DFT results

[DFT-r2SCAN] ScBN2 (C2/m), under uniaxial strain of +1% in the [100] direction: energy relative to the unstrained cell = 1.014 meV/atom, uniaxial stress, positive in tension = 3.563 GPa
[SevenNet-0 (machine-learned potential)] TiMoTaO6 (P-31c), under uniaxial strain of -3% in the [11-20] direction: energy relative to the unstrained cell = 6.106 meV/atom, uniaxial stress, positive in tension = -5.617 GPa
[DFT-r2SCAN] palladium disulfide (PdS2) (Pnnm), biaxial ε∥ = +3.6%, (100) plane (remark: doubtful): energy relative to the unstrained cell = 17.52 meV/atom
[rev-vdW-DF2] Zr4S2Se5Te (P3m1), biaxial ε∥ = +1.5%, (0001) plane: energy relative to the unstrained cell = 3.661 meV/atom, mean in-plane stress, positive in tension = 1.657 GPa
[MEAM (force field)] NiCu6 (C2/m), +0.75% uniaxial strain along [010]: energy relative to the unstrained cell = 0.306 meV/atom, uniaxial stress, positive in tension = 1.106 GPa
[MACE-MPA-0 (machine-learned potential)] Ti2Ag (I4/mmm), under uniaxial strain of -2.25% in the [001] direction, other dimensions fixed: energy relative to the unstrained cell = 4.564 meV/atom, uniaxial stress, positive in tension = -3.864 GPa
[SevenNet-0+D3(BJ) (machine-learned potential)] HfSn4S4Se6 (P3m1), biaxial ε∥ = +1%, (0001) plane: energy relative to the unstrained cell = 1.698 meV/atom, mean in-plane stress, positive in tension = 1.123 GPa
[SevenNet-l3i5 (machine-learned potential)] Cd2Zn3S3Se2 (R3m), +0.8% uniaxial strain along [0001]: energy relative to the unstrained cell = 0.373 meV/atom, uniaxial stress, positive in tension = 0.630 GPa
[PET-MAD-S 1.6 (machine-learned potential)] PtCo3Al4 (P4/mmm), under uniaxial strain of -0.75% in the [110] direction: energy relative to the unstrained cell = 0.401 meV/atom, uniaxial stress, positive in tension = -1.466 GPa
[Stillinger-Weber (force field)] Cd3Hg2ZnTe6 (Cm), biaxial ε∥ = -3%, (001) plane: energy relative to the unstrained cell = 14.37 meV/atom, mean in-plane stress, positive in tension = -2.360 GPa
[MACE-MPA-0 (machine-learned potential)] BeZnSeTe (Pmm2), biaxial ε∥ = -3%, (010) plane: energy relative to the unstrained cell = 16.10 meV/atom, mean in-plane stress, positive in tension = -3.693 GPa
[MACE-MPA-0 (machine-learned potential)] In2AlAs2Sb (P-3m1), biaxial ε∥ = -1.5%, (0001) plane: energy relative to the unstrained cell = 2.439 meV/atom, mean in-plane stress, positive in tension = -1.112 GPa
[DFT-r2SCAN] La7YO12 (Pm), biaxial ε∥ = -0.8%, (001) plane: energy relative to the unstrained cell = 1.530 meV/atom, mean in-plane stress, positive in tension = -1.798 GPa
[vdW-DF2] Hg3Zn2Se5 (Cm), under uniaxial strain of +3% in the [100] direction: energy relative to the unstrained cell = 3.987 meV/atom, uniaxial stress, positive in tension = 1.435 GPa
[Stillinger-Weber (force field)] Hg3TeSe2 (Cmc2_1), under uniaxial strain of -3% in the [001] direction: energy relative to the unstrained cell = 4.510 meV/atom, uniaxial stress, positive in tension = -1.566 GPa
[r2SCAN+D3(BJ)] Hf4SnS3Se7 (P3m1), under uniaxial strain of +1.6% in the [1-100] direction, other dimensions fixed: energy relative to the unstrained cell = 2.392 meV/atom, uniaxial stress, positive in tension = 2.045 GPa